First-principles data

Ta3N5 (amorphous), reaction Ta-N + NH3 → Ta-NH2 + H-N of one molecule with one Ta-N bond, at one 2.2 Å bond picked for a low transition state and for a low product, with the attacked Ta bonded to 6 N, and the leaving N to 3 Ta at angles of 94° and 172° to the bond, before the molecule comes | r2SCAN+rVV10 (remark: a learned potential made the glass) | partial charge of the attacked tantalum from Bader analysis: 2.58 e | q_Bader(leaving N): -1.48 e
Ta2O5 (amorphous), reaction Ta-O + CH3OH → Ta-OCH3 + H-O of one molecule with one Ta-O bond, product, from one representative scissile bond (2.03 Å) with the attacked Ta centre bound to 6 O and the leaving-group O bound to 3 Ta at 130° and 135° to the scissile bond | r2SCAN+rVV10 (remark: a learned potential made the glass; other bonds change too; the attacked bond doesn't fully break) | partial charge of the attacked tantalum from Bader analysis: 3.03 e | q_Bader(leaving O): -1.32 e | partial charge (Bader) on the molecule's O: -1.19 e | net Bader charge on the transferring H: 0.63 e